Computed values

1. WMoTe4 (P-3m1), -1% uniaxial strain along [0001]: rev-vdW-DF2 calculated direct gap E$_g$,dir 0.902 eV
2. EuYRu4Al6 (P6/mmm), +2.25% shear strain between [1-100] and [0001]: PET-OMat-S (machine-learned potential) energy difference ΔE with respect to the unstrained lattice 1.743 meV atom⁻¹, shear stress τ 1.414 GPa
3. Rh5B4 (P63/mmc), -2% uniaxial strain along [11-20]: DFT (PBEsol) mean ε$_{trans}$ 0.861 %
4. SnSi$_{11}$ (P$\bar{4}$m2, tetragonal), +2% (001) biaxial strain: r2SCAN meta-GGA energy difference ΔE with respect to the unstrained lattice 8.655 meV atom⁻¹, mean biaxial stress (tension positive) 3.202 GPa
5. SnSi$_3$C$_2$Ge$_2$ (Pm, monoclinic), at a pressure of 5 GPa: GFN1-xTB (tight binding) (remark: doubtful: it relaxed to a cell whose proportions differ from the given one's by over 8%) atomic volume 15 Å³/atom
6. MnCo$_4$O$_5$ (P3m1, trigonal): PBE+U a-axis lattice constant 3.308 Å, c-axis length 26.53 Å
7. Li$_2$Sr$_2$CTe (Pmn2$_1$, orthorhombic), +1.6% [100] uniaxial strain: DFT (PBE) (remark: doubtful) electron effective mass 0.23 m0
8. Mg$_3$Zn$_5$O$_8$ (Cm, monoclinic), -1.5% [100] uniaxial strain: DFT (PBEsol) electron effective mass 0.22 m0
9. NiCoO$_2$ (R$\bar{3}$m, rhombohedral): SCAN (remark: doubtful: it includes the strain energy of another functional's geometry) ΔE$_f$ -1.2 eV per atom
10. BiTaS$_4$ (P$\bar{6}$m2, hexagonal): HSE06 hybrid DFT calculated E$_{gap}$ 0.0 eV
11. HfZrS$_4$, free-standing 2D crystal, +1% in-plane biaxial strain: DFT (PBEsol) average nearest-neighbour interatomic distance 2.543 Å, thickness d from the bottommost to the topmost atom 2.873 Å, smallest first-neighbour distance of sulfur 2.537 Å, maximum first-shell bond length around sulfur 2.558 Å
12. VMn$_2$ (P6$_3$/mmc, hexagonal), in the TiMn$_2$ lattice: DFT (PBEsol) (remark: doubtful: the average over energy may be far from the value at the Fermi level itself, and can even change the other way) electronic density of states near the Fermi level (within about 0.4 eV) 1.582 states/eV per atom
13. NaLaTi2O6 (I-42m): DFT (PBEsol) (remark: doubtful) directional harmonic mean hole mass ⟨1/m$_h$*⟩⁻¹ 1.942 m0
14. Lu2YSc3O9 (P3m1), -3% biaxial strain in the (0001) plane: DFT (PBEsol) atomic volume 12 Å³/atom
15. CaB6 (Pm-3m), -2.25% uniaxial strain along [001], other dimensions held: DFT (PBE) energy difference ΔE with respect to the unstrained lattice 7.435 meV atom⁻¹, σ$_{uniaxial}$ (tensile > 0) -10.29 GPa
16. Ga$_4$Al$_2$P$_3$Sb$_3$ (Pm, monoclinic): DFT (PBEsol) (remark: doubtful) polycrystalline shear modulus in the Voigt-Reuss-Hill approximation 33.85 GPa, E$_{VRH}$ 86.38 GPa, polycrystalline Poisson's ratio ν (Hill average) 0.276, empirical Vickers hardness estimate 5.111 GPa, polycrystalline longitudinal sound velocity 4.926 km s⁻¹, transverse sound velocity v$_t$ of the polycrystalline aggregate 2.740 km s⁻¹